Computed values

| crystal | method | remark | bond dissociation energy (BDE) at 0 K [eV] |
|---|---|---|---|
| AsH$_2$ + Br channel of gas-phase AsH$_2$Br dissociation | B2GP-PLYP-D3(BJ)//ωB97X-D3(BJ) | not checked against measurements | 2.56 |